First-principles data

| Crystal | Symmetry | System | Theory | Remark | Result |
|---|---|---|---|---|---|
| WGeSi | Cm | -1.2% uniaxial strain along [100] | DFT (PBE) | - | mean density of states in a window of roughly ±0.2 eV centred on EF 0.142 states/eV per atom |
| fluorite-type Al2Cu | Fm-3m | at 5 GPa | PBE+D3 | - | mean density of states in a window of roughly ±0.2 eV centred on EF 0.273 states/eV per atom; average Fermi velocity 11.55 10⁵ m/s |
| CHf2N | R-3m, rhombohedral | +1% isotropic strain within the (11-20) plane | r2SCAN meta-GGA | - | mean density of states in a window of roughly ±0.2 eV centred on EF 0.216 states/eV per atom; average Fermi velocity 9.319 10⁵ m/s; strain energy per atom 4.253 meV per atom; direction-averaged in-plane stress σip (positive for tension) 5.758 GPa |
| BaCrSb2 | I4/mmm, tetragonal | ε_[001] = +1.6%, uniaxial | DFT (PBE) | - | mean density of states in a window of roughly ±0.2 eV centred on EF 0.697 states/eV per atom; largest on-site spin moment 3.868 Bohr magnetons |
| 1T-PtSe2 | - | (0001) in-plane biaxial strain of +3%, no out-of-plane cell relaxation | PBE+D3(BJ) | - | mean density of states in a window of roughly ±0.2 eV centred on EF 0.255 states/eV per atom; strain energy per atom 26.22 meV per atom; direction-averaged in-plane stress σip (positive for tension) 6.636 GPa |
| high-temperature cubic Ni3Sn | - | - | DFT (PBEsol) | - | mean density of states in a window of roughly ±0.2 eV centred on EF 0.677 states/eV per atom; average Fermi velocity 4.812 10⁵ m/s |
| CaF2-type Ga2Pt | - | at the lattice parameters of AuGa2 | WC | - | mean density of states in a window of roughly ±0.2 eV centred on EF 0.463 states/eV per atom; average Fermi velocity 8.853 10⁵ m/s |
| HfTi3Si2Ge2 | Pm | at 3 GPa | LAK | - | mean density of states in a window of roughly ±0.2 eV centred on EF 0.236 states/eV per atom |
| BrCl5Ru2 | Amm2, orthorhombic | - | rev-vdW-DF2 | - | mean density of states in a window of roughly ±0.2 eV centred on EF 0.741 states/eV per atom |
| zinc-blende BiGa | - | ε_[001] = +1.6%, uniaxial | r2SCAN meta-GGA | doubtful: the k-mesh, or the interpolation on it, may be too coarse | mean density of states in a window of roughly ±0.2 eV centred on EF 0.068 states/eV per atom |
| C5Ti4W | R-3m, rhombohedral | ε_[0001] = -1%, uniaxial | DFT (PBEsol) | - | mean density of states in a window of roughly ±0.2 eV centred on EF 0.254 states/eV per atom; strain energy per atom 1.538 meV per atom; uniaxial normal stress (compression negative) -4.638 GPa |
| Ti2Ag | I4/mmm | on the lattice of Zr2Ag | DFT (PBEsol) | doubtful | mean density of states in a window of roughly ±0.2 eV centred on EF 0.677 states/eV per atom |
| RhHgPb4 | I422 | +1.5% uniaxial strain along [100], other dimensions held | SCAN | - | mean density of states in a window of roughly ±0.2 eV centred on EF 0.560 states/eV per atom |
| La2VMoN4 | P-6m2 | +1% biaxial strain in the (0001) plane | DFT (PBEsol) | - | mean density of states in a window of roughly ±0.2 eV centred on EF 0.382 states/eV per atom; strain energy per atom 2.035 meV per atom; direction-averaged in-plane stress σip (positive for tension) 2.992 GPa |
| AuCu3-type Bi3La | - | - | RPBE | - | mean density of states in a window of roughly ±0.2 eV centred on EF 0.597 states/eV per atom |
| SbGa2P2As | Imm2 | - | DFT (PBE) | - | mean density of states in a window of roughly ±0.2 eV centred on EF 0.156 states/eV per atom |
| CoNiPtRu | Pmmm, orthorhombic | - | DFT (PBE) | - | mean density of states in a window of roughly ±0.2 eV centred on EF 1.560 states/eV per atom; average Fermi velocity 2.641 10⁵ m/s; spin polarization P close to the Fermi level -4.38 %; largest on-site spin moment 1.595 Bohr magnetons |
| AlFe3Ni3Sb | Amm2, orthorhombic | +1.5% isotropic strain within the (001) plane | DFT (PBE) | - | mean density of states in a window of roughly ±0.2 eV centred on EF 0.830 states/eV per atom; spin polarization P close to the Fermi level -35.29 %; largest on-site spin moment 2.070 Bohr magnetons |
| NbSe2 | P63/mmc, hexagonal | - | DFT-LDA | - | mean density of states in a window of roughly ±0.2 eV centred on EF 0.858 states/eV per atom |
| HgGaO2 | P4mm | - | r2SCAN+D4 | - | mean density of states in a window of roughly ±0.2 eV centred on EF 0.350 states/eV per atom; average Fermi velocity 4.356 10⁵ m/s |
| Mo3W | Pmma, orthorhombic | ε_[001] = +3.6%, uniaxial | DFT (PBEsol) | - | mean density of states in a window of roughly ±0.2 eV centred on EF 0.593 states/eV per atom; strain energy per atom 19.55 meV per atom; uniaxial normal stress (compression negative) 11.87 GPa |
| AlNiRuTa | P4mm, tetragonal | - | DFT (PBE) | - | mean density of states in a window of roughly ±0.2 eV centred on EF 0.876 states/eV per atom; average Fermi velocity 3.121 10⁵ m/s |
| Si3Ge2Sn | P3m1 | +2% uniaxial strain along [1-100] | DFT (PBEsol) | - | mean density of states in a window of roughly ±0.2 eV centred on EF 0.074 states/eV per atom |
| TiCuAl4 | Amm2 | - | DFT-LDA | - | mean density of states in a window of roughly ±0.2 eV centred on EF 0.338 states/eV per atom |